## GaAl3N4 (Pm)
Meep, on r2SCAN with the gap of HSE06 results
efficiency of a flat lens's zone at 532 nm: 30.7 %

## Zn3CoFe8O16 (Cm), gap: own, wavelength: 589, thickness: 50
r2SCAN+U with independent particles and r2SCAN+U's gap, where absorption reaches 1 per μm results
remark: 0.61 eV above the gap
photon energy at which absorption reaches 1 per μm: 1.91 eV

## orthorhombic Ba2SiO4
DFT (r2SCAN) results
shear modulus: 38 GPa
Young's modulus: 98 GPa

## ZrTi2Ge (Cmcm)
DFT (r2SCAN) results
shear modulus: 72 GPa
Young's modulus: 182 GPa

## Mg2HgTe3 (Cc)
evGW0 results
computed band gap: 2.6 eV

## Sc2InS4 (Fd-3m)
Boltzmann equation in r2SCAN results
share of the lattice thermal conductivity that is tunnelling between modes at 300 K by the Boltzmann equation in r2SCAN: 8.28 %
mean width of the phonons, as a share of their frequency, at 300 K by the Boltzmann equation in r2SCAN: 1.82 %

## HfOS (P2_13)
Meep, on r2SCAN with the gap of HSE06 results
wire-grid extinction ratio at 193 nm: 31.9 dB
wire-grid transmittance at 193 nm: 23 %

## ordered MgGeAs1.5P0.5 (C2)
Boltzmann equation in r2SCAN results
share of the lattice thermal conductivity that is tunnelling between modes at 300 K by the Boltzmann equation in r2SCAN: 1.00 %
ratio of the best direction's lattice thermal conductivity to the worst's at 300 K by the Boltzmann equation in r2SCAN: 1.14
lattice thermal conductivity in its worst direction at 300 K by the Boltzmann equation in r2SCAN: 13.55 W/(m K)
mean width of the phonons, as a share of their frequency, in r2SCAN at 300 K: 0.8 %
mean lattice thermal conductivity at 300 K by the Boltzmann equation in r2SCAN: 14.29 W/(m K)

## Sb2TeSe2 (Pnma)
DD-r2SCANH with spin-orbit coupling results
excess of the least direct gap over the band gap by DD-r2SCANH: 0.06 eV

## Nb9Co4Ge (I4/mcm)
DFT (r2SCAN) results
energy of formation: -0.1 eV/atom

## Bi6CoO12 (P-1)
hybrid DFT (HSE06) results
computed least direct gap: 1.08 eV
computed band gap with spin-orbit coupling: 0.95 eV

## Pr2Pd3Ge5 (Ibam)
DFT (r2SCAN) results
density: 8.32 g/cm³
energy above competing phases: -10 meV/atom
states at Fermi level: 0.30 per eV per atom

## (201)-oriented NaCd3O4 surface (Cmmm)
DFT (r2SCAN) results
surface energy: 0.7 J/m2

## (110)-oriented RbAlSi3O8 surface (P-1)
DFT (r2SCAN) results
remark: perhaps lowered by a distortion
surface energy: 1.0 J/m2

## Mg2RuSn (Fm-3m)
DFT (r2SCAN) results
volume: 18 Å³/atom

## Ag2HgGeS4 (Pc)
r2SCAN+rVV10 results
density: 5.63 g/cm³
energy above competing phases: -6 meV/atom
cohesive energy: 3.22 eV/atom
expt.: Ag2HgGeS4 (orthorhombic): density 5.629 g/cm³ (calculated from X-ray cell)

## PbSnO4 (P2_12_12)
r2SCAN+rVV10 results
volume: 13 Å³/atom

## Zr5CuSb3 (P6_3/mcm)
DFT (r2SCAN) results
shear modulus: 74 GPa
Young's modulus: 185 GPa

## SrFe2P2 (I4/mmm)
r2SCAN+rVV10 results
largest atomic moment: 2.40 μB
magnetisation: 0.00 T
size of the spin polarisation at Fermi level: 0.00 %
lead of parallel spins over the best other order: -153 meV per magnetic atom

## Ti5Te4 (I4/m)
r2SCAN+rVV10 results
bulk modulus: 35 GPa

## Zn3InGaO6 (R3m)
DFT (r2SCAN) results
shear modulus: 54 GPa
Young's modulus: 147 GPa

## half-Heusler MgPtSb (F-43m)
DFT (PBEsol) results
bulk modulus: 102 GPa

## MgBe2Te3 (Cc)
AMSET without the carriers' screening of phonons (r2SCAN's bands fitted to HSE06's, with spin-orbit coupling) results
mobility of holes at 900 K by AMSET: 21 cm²/(V s)
peak power factor with holes at 900 K by AMSET: 15.8 μW/(cm K²)
Seebeck coefficient with 10¹⁹ holes per cm³ at 900 K by AMSET: 427 μV/K
peak figure of merit with holes at 900 K for an assumed lattice: 0.88
mobility of holes at 900 K by AMSET along the second-best axis: 20 cm²/(V s)
rate at which polar phonons scatter holes in the pure crystal at 900 K: 121.3 per ps

## RaCr2O6 (Cmcm)
r2SCAN+U results
computed least direct gap: 2.11 eV
computed band gap with spin-orbit coupling: 1.99 eV

## TcSi (P2_13)
anisotropic Eliashberg theory in PBEsol results
superconducting temperature by anisotropic Eliashberg theory: 1.5 K

## K2Pb2O3 (I2_13)
Boltzmann equation in r2SCAN results
share of the lattice thermal conductivity that is tunnelling between modes at 300 K by the Boltzmann equation in r2SCAN: 20.60 %
ratio of the best direction's lattice thermal conductivity to the worst's at 300 K by the Boltzmann equation in r2SCAN: 1.00
lattice thermal conductivity in its worst direction at 300 K by the Boltzmann equation in r2SCAN: 1.12 W/(m K)
mean width of the phonons, as a share of their frequency, at 300 K by the Boltzmann equation in r2SCAN: 5.87 %
mean lattice thermal conductivity in r2SCAN at 300 K: 1.12 W/(m K)

## Sc6Ni16Ge7 (Fm-3m)
r2SCAN, quasi-harmonic to first order results
mean linear thermal expansion at 300 K by r2SCAN: 11.2 10⁻⁶/K
mean linear thermal expansion from 300 to 1000 K by r2SCAN: 11.8 10⁻⁶/K
mean Grüneisen parameter at 300 K by r2SCAN: 1.76
thermal pressure coefficient at 300 K by r2SCAN: 5.18 MPa/K

## BeCdSn2P4 (I-4)
DFT (r2SCAN) results
lattice thermal conductivity along a at 300 K by the Boltzmann equation in r2SCAN: 18.53 W/(m K)
lattice thermal conductivity along b at 300 K by the Boltzmann equation in r2SCAN: 18.53 W/(m K)
lattice thermal conductivity along c at 300 K by the Boltzmann equation in r2SCAN: 17.21 W/(m K)
free path beyond which half of the heat is carried at 300 K by the Boltzmann equation in r2SCAN: 390.9 nm
mean lattice thermal conductivity with one isotope of each element at 300 K by the Boltzmann equation in r2SCAN: 19.44 W/(m K)
share of the heat-carrying phonons' scattering that is by four-phonon collisions at 300 K by the Boltzmann equation in r2SCAN: 7.7 %

## BiNi2InO6 (R3)
r2SCAN+DMFT at 600 K with no U on the anions, paramagnetic, from the conductivity under 0.5 eV results
remark: as a metal, which may be false
plasma energy of the conductivity under 0.5 eV by DMFT: 0.99 eV

## inverse spinel Mg2SnO4 (Imma)
hybrid DFT (HSE06) results
computed band gap: 4.5 eV

## PdSO4 (C2/c)
DFT (r2SCAN) results
volume: 14 Å³/atom

## perovskite YCrO3
r2SCAN+U results
remark: without scattering by spins
lattice thermal conductivity along a at 300 K by the Boltzmann equation in r2SCAN+U: 9.56 W/(m K)
lattice thermal conductivity along b at 300 K by the Boltzmann equation in r2SCAN+U: 9.49 W/(m K)
lattice thermal conductivity along c at 300 K by the Boltzmann equation in r2SCAN+U: 9.69 W/(m K)
lattice thermal conductivity in its best direction at 300 K by the Boltzmann equation in r2SCAN+U: 9.69 W/(m K)
mean lattice thermal conductivity with one isotope of each element at 300 K by the Boltzmann equation in r2SCAN+U: 9.61 W/(m K)